[DFT (PBE)] caesium hexafluorophosphate (CsPF6) in No. 166: theoretical band gap Eg = 7.05 eV
[r2SCAN+U] La2CoTcO6 in No. 14: theoretical band gap Eg = 1.46 eV
[DD-r2SCANH] potassium metaphosphate (KPO3) in No. 62: theoretical band gap Eg = 9.75 eV
[hybrid DFT (HSE06)] CsCdSb in No. 129: theoretical band gap Eg = 0.00 eV
[hybrid DFT (HSE06)] TlAg4CuSe3 in No. 3: theoretical band gap Eg = 0.53 eV
[DFT (r2SCAN)] Na2Ag2IrO4 in No. 84: theoretical band gap Eg = 0.68 eV
[hybrid DFT (HSE06)] Ag2LaAlS4 in No. 121: theoretical band gap Eg = 1.22 eV
[r2SCAN+U] dwornikite (NiSO4·H2O): theoretical band gap Eg = 4.35 eV
[hybrid DFT (HSE06)] BaPb2I6 in No. 148: theoretical band gap Eg = 3.68 eV
[hybrid DFT (HSE06)] Sr2Zn3As2O2 in No. 139: theoretical band gap Eg = 1.50 eV
[DFT (PBE)] Ca2As in Pnma: theoretical band gap Eg = 0.00 eV
[hybrid DFT (HSE06)] Sr(NH3)2Cl2 in C2/m: theoretical band gap Eg = 6.39 eV
[DFT (PBE)] UPtIn in No. 194: theoretical band gap Eg = 0.00 eV
[hybrid DFT (HSE06)] K2NiP2 in No. 62: theoretical band gap Eg = 1.86 eV
[hybrid DFT (HSE06)] CsK2YCl6 in No. 225: theoretical band gap Eg = 5.59 eV
[DFT (r2SCAN)] NaAgCu2Se2 in No. 129: theoretical band gap Eg = 0.00 eV
[r2SCAN+D4] (S4)(PF6)2 in C2/m: theoretical band gap Eg = 2.49 eV
[r2SCAN+rVV10] MgPSe3 in No. 148: theoretical band gap Eg = 2.44 eV
[HSE06+D3] Tl2Hg3Se3S in P-1: theoretical band gap Eg = 1.71 eV
[hybrid DFT (HSE06)] BaLaScO4 in No. 4: theoretical band gap Eg = 5.23 eV
[DFT (r2SCAN)] UNiAl in No. 189: theoretical band gap Eg = 0.00 eV; vs experimental value: band gap 0 eV (ZrNiAl type, a metal, no gap)
[DFT (PBE)] LiTi2Ni3Sb3 in No. 44, no spin: theoretical band gap Eg = 0.41 eV
[DFT (r2SCAN)] MnFeSi in P-62m: theoretical band gap Eg = 0.00 eV
[r2SCAN+rVV10] K2Al2Sb2O7 in P-3m1: theoretical band gap Eg = 3.74 eV